{"formula": "α-alumina", "case": "N_O–Mg_Al pair", "xc": "hybrid DFT (HSE06)", "charge-state transition level (-/0) referenced to the VBM [eV]": 1.92, "charge-state transition level (-/0) under the CBM [eV]": 6.18}
{"formula": "Tb2CoGa8", "sg": "P4/mmm", "case": "(001) surface, ending in 2 Ga over TbGa", "xc": "DFT (r2SCAN)", "vacuum work function [eV]": 4.56}
{"formula": "B2 CoGa", "sg": "Pm-3m", "case": "dilute W solute", "xc": "DFT (r2SCAN)", "remark": "it replaces Ga; with a chemical potential of -0.38 eV for the replaced atom", "dissolution energy from the elemental solute [eV]": 0.22}
{"formula": "Sc₁₀Ge₆C(10-10)", "sg": "P-31m, #162", "case": "top layer 2 Ge, then 2 Sc", "xc": "DFT (r2SCAN)", "half the trace of the surface stress tensor (tensile positive) [N/m]": 0.8}
{"formula": "BaCuScS3", "sg": "Cmcm", "case": "Zr on Sc's site", "xc": "hybrid DFT (HSE06)", "remark": "further charges may be stable", "charge-state transition level (0/+) referenced to the VBM [eV]": 1.61, "charge-state transition level (0/+) under the CBM [eV]": 0.16}
{"formula": "2H-molybdenum disulfide", "case": "Hᵢ–V_Mo pair", "xc": "hybrid DFT (HSE06)", "binding energy of the complex (p-type limit, EF = Ev, positive = bound) [eV]": 1.45, "binding energy of the complex (EF = Ev + Eg/2, positive = bound) [eV]": 2.00, "binding energy of the complex (neutral pair from neutral constituents, positive = bound) [eV]": 2.39}
{"formula": "c-indium oxide", "case": "Ga_In–Ga_In pair", "xc": "PBE0", "binding energy of the complex (Ga_In⁰ + Ga_In⁺ ⇌ (Ga_In-Ga_In)⁺, positive = bound) [eV]": 0.21, "binding energy of the complex (Ga_In⁰ + Ga_In⁰ ⇌ (Ga_In-Ga_In)⁰, positive = bound) [eV]": -0.13}
{"formula": "MoLa₂CaO₆(010)", "sg": "P2₁/c, #14", "case": "top layer O, then O and LaO, from the bulk band edges", "xc": "hybrid DFT (HSE06)", "ionization energy [eV]": 4.12}
{"formula": "ε-dititanium nitride(110)", "sg": "P4₂/mnm, #136", "case": "top layer Ti, then Ti₂N₂", "xc": "DFT (r2SCAN)", "half the trace of the surface stress tensor (tensile positive) [N/m]": 1.1}
{"formula": "BeCd₃Te₄", "sg": "P-43m, #215", "case": "Cdᵢ center", "xc": "r²SCAN+rVV10 with HSE06 band edges", "charge-state transition level (+/2+) referenced to the VBM [eV]": 0.97, "charge-state transition level (+/2+) under the CBM [eV]": 1.12, "charge-state transition level (0/+) referenced to the VBM [eV]": 1.03, "charge-state transition level (0/+) under the CBM [eV]": 1.06}
{"formula": "tungsten difluoride dioxide", "sg": "Cc, #9", "xc": "hybrid DFT (HSE06)", "computed monolayer band gap [eV]": 3.80}
{"formula": "Cu₂Rb₃Cl₇(010)", "sg": "Ccce, #68", "case": "top layer Cl, then Rb, from the bulk band edges", "xc": "r²SCAN+rVV10", "ionization energy [eV]": 5.02}